Relaxed structures from a DFT study of the reaction AsH2* → AsH* + H* (decomposition of an adsorbed fragment; the group's H moves to a surface Sb atom that is three or more bonds from its site, and its As atom bonds to a surface Ga atom that is two bonds from its site) at two bonded surface atoms (Ga-AsH2 and Sb-H) on otherwise clean GaSb(110)

They can include metastable forms and reference structures, such as a clean host or a free molecule. Learned potentials proposed many of the starting structures, and made any amorphous part.

A slab (AsGa30H15Sb30), relaxed in r2SCAN+rVV10 with the first 24 atoms held:
76
Lattice="12.9505 0 0 0 12.2098 0 0 0 25" pbc="T T F"
H 2.158 3.586 6
H 6.475 3.586 6
H 10.792 3.586 6
H 2.158 9.691 6
H 6.475 9.691 6
H 10.792 9.691 6
H 0 0.906 6.122
H 4.317 0.906 6.122
H 8.634 0.906 6.122
H 0 7.011 6.122
H 4.317 7.011 6.122
H 8.634 7.011 6.122
Ga 0 0 7.404
Ga 4.317 0 7.404
Ga 8.634 0 7.404
Sb 2.158 4.579 7.404
Sb 6.475 4.579 7.404
Sb 10.792 4.579 7.404
Ga 0 6.105 7.404
Ga 4.317 6.105 7.404
Ga 8.634 6.105 7.404
Sb 2.158 10.684 7.404
Sb 6.475 10.684 7.404
Sb 10.792 10.684 7.404
Ga 2.16 2.959 9.497
Ga 6.473 2.973 9.518
Ga 10.792 2.968 9.516
Ga 2.168 9.078 9.52
Ga 6.472 9.074 9.516
Ga 10.788 9.075 9.516
Sb 0 1.44 9.579
Sb 4.321 1.44 9.58
Sb 8.63 1.449 9.57
Sb 4.318 7.545 9.585
Sb 8.632 7.55 9.577
Sb 0.004 7.558 9.57
Sb 2.169 4.485 11.663
Sb 6.474 4.476 11.706
Sb 10.79 4.481 11.702
Ga 4.329 6.02 11.727
Ga 8.628 6.011 11.711
Ga 12.949 6.004 11.688
Sb 2.164 10.57 11.721
Sb 6.484 10.575 11.707
Sb 10.778 10.588 11.699
Ga 0 12.1 11.707
Ga 4.325 12.105 11.71
Ga 8.628 12.129 11.702
Sb 8.62 1.482 13.845
Ga 2.178 2.927 13.804
Sb 12.942 7.601 13.809
Sb 4.359 1.446 13.864
Sb 12.943 1.453 13.852
Ga 10.79 3.002 13.92
Sb 4.334 7.497 13.9
Sb 8.618 7.551 13.868
Ga 2.215 9.08 13.944
Ga 6.445 9.092 13.926
Ga 10.763 9.111 13.918
Ga 6.479 3.06 13.963
Ga 12.766 5.651 15.514
Ga 4.328 11.644 15.547
Ga 0.009 11.651 15.518
Ga 8.64 11.679 15.507
Ga 8.592 5.557 15.572
Sb 2.22 4.615 15.859
Ga 4.519 6.065 16.132
Sb 10.749 4.24 16.308
Sb 6.456 4.265 16.321
Sb 2.157 10.364 16.29
Sb 6.503 10.37 16.278
Sb 10.791 10.378 16.269
H 2.007 3.545 17.171
As 4.292 7.518 18.105
H 3.03 6.811 18.573
H 5.167 6.588 18.936

A slab (AsGa30H15Sb30), relaxed in r2SCAN+rVV10 with the first 24 atoms held:
76
Lattice="12.9505 0 0 0 12.2098 0 0 0 25" pbc="T T F"
H 2.158 3.586 6
H 6.475 3.586 6
H 10.792 3.586 6
H 2.158 9.691 6
H 6.475 9.691 6
H 10.792 9.691 6
H 0 0.906 6.123
H 4.317 0.906 6.123
H 8.634 0.906 6.123
H 0 7.011 6.123
H 4.317 7.011 6.123
H 8.634 7.011 6.123
Ga 0 0 7.404
Ga 4.317 0 7.404
Ga 8.634 0 7.404
Sb 2.158 4.579 7.404
Sb 6.475 4.579 7.404
Sb 10.792 4.579 7.404
Ga 0 6.105 7.404
Ga 4.317 6.105 7.404
Ga 8.634 6.105 7.404
Sb 2.158 10.684 7.404
Sb 6.475 10.684 7.404
Sb 10.792 10.684 7.404
Ga 2.155 2.963 9.513
Ga 6.472 2.964 9.508
Ga 10.792 2.971 9.518
Ga 2.151 9.082 9.525
Ga 6.475 9.076 9.512
Ga 10.806 9.081 9.519
Sb 4.312 1.439 9.582
Sb 8.632 1.447 9.569
Sb 12.948 1.44 9.585
Sb 0.003 7.542 9.583
Sb 4.314 7.558 9.57
Sb 8.64 7.561 9.572
Sb 2.16 4.506 11.68
Sb 6.488 4.484 11.681
Sb 10.788 4.475 11.702
Ga 4.333 6.008 11.686
Ga 8.642 6.023 11.701
Ga 12.93 6.019 11.727
Sb 2.147 10.556 11.741
Sb 6.472 10.583 11.696
Sb 10.792 10.591 11.705
Ga 0.011 12.127 11.736
Ga 4.3 12.101 11.712
Ga 8.634 12.109 11.687
Sb 8.669 1.442 13.827
Ga 2.236 2.975 13.839
Sb 4.293 7.541 13.826
Sb 4.381 1.449 13.867
Sb 0.01 1.506 13.888
Ga 6.535 3.001 13.878
Sb 12.894 7.503 13.886
Sb 8.619 7.554 13.86
Ga 6.456 9.092 13.903
Ga 10.796 9.102 13.912
Ga 10.784 3.048 13.95
Ga 2.098 9.058 13.971
Ga 8.591 5.527 15.521
Ga 4.316 11.638 15.532
Ga 0.003 11.672 15.53
Ga 8.638 11.654 15.51
Ga 4.684 5.95 15.859
Sb 1.739 4.513 16.058
Ga 12.511 6.086 16.082
Sb 6.5 4.17 16.256
Sb 10.684 4.235 16.306
Sb 6.48 10.35 16.263
Sb 2.151 10.372 16.302
Sb 10.795 10.372 16.27
H 1.515 3.237 17.169
H 12.714 7.009 17.317
As 3.125 6.088 17.694
H 3.851 4.915 18.345

A slab (AsGa30H15Sb30), relaxed in r2SCAN+rVV10 with the first 24 atoms held:
76
Lattice="12.9505 0 0 0 12.2098 0 0 0 25" pbc="T T F"
H 2.158 3.586 6
H 6.475 3.586 6
H 10.792 3.586 6
H 2.158 9.691 6
H 6.475 9.691 6
H 10.792 9.691 6
H 0 0.906 6.123
H 4.317 0.906 6.123
H 8.634 0.906 6.123
H 0 7.011 6.123
H 4.317 7.011 6.123
H 8.634 7.011 6.123
Ga 0 0 7.404
Ga 4.317 0 7.404
Ga 8.634 0 7.404
Sb 2.158 4.579 7.404
Sb 6.475 4.579 7.404
Sb 10.792 4.579 7.404
Ga 0 6.105 7.404
Ga 4.317 6.105 7.404
Ga 8.634 6.105 7.404
Sb 2.158 10.684 7.404
Sb 6.475 10.684 7.404
Sb 10.792 10.684 7.404
Ga 2.156 2.954 9.498
Ga 6.478 2.964 9.512
Ga 10.792 2.975 9.523
Ga 2.147 9.077 9.513
Ga 6.489 9.08 9.522
Ga 10.786 9.085 9.523
Sb 4.322 1.436 9.58
Sb 8.638 1.446 9.579
Sb 12.944 1.437 9.58
Sb 8.639 7.546 9.584
Sb 4.315 7.57 9.556
Sb 12.943 7.55 9.582
Sb 2.144 4.485 11.657
Sb 6.471 4.51 11.675
Sb 10.794 4.475 11.714
Ga 4.306 6.008 11.654
Ga 8.648 6.022 11.732
Ga 12.935 6.022 11.721
Sb 2.159 10.573 11.706
Sb 6.509 10.572 11.724
Sb 10.77 10.578 11.725
Ga 4.332 12.084 11.7
Ga 12.94 12.093 11.704
Ga 8.634 12.159 11.742
Sb 4.312 1.437 13.841
Ga 2.135 2.899 13.776
Sb 4.339 7.568 13.769
Sb 12.902 1.434 13.851
Sb 8.596 1.551 13.883
Ga 6.38 3.092 13.909
Sb 0.004 7.511 13.881
Sb 8.661 7.509 13.927
Ga 2.133 9.077 13.916
Ga 10.819 9.079 13.938
Ga 10.799 3.062 13.979
Ga 6.504 9.086 13.951
Ga 4.305 11.641 15.521
Ga 12.946 11.636 15.532
Ga 8.624 11.706 15.506
Ga 8.872 5.463 15.592
Sb 2.135 4.552 15.838
Ga 4.302 5.977 15.813
Ga 12.87 6.078 16.093
Sb 2.159 10.343 16.277
Sb 6.482 10.389 16.281
Sb 10.765 10.386 16.275
Sb 6.843 4.006 16.401
Sb 11.01 4.248 16.354
H 2.307 3.552 17.207
H 0.139 6.986 17.338
As 5.852 6.232 17.58
H 5.024 5.345 18.504
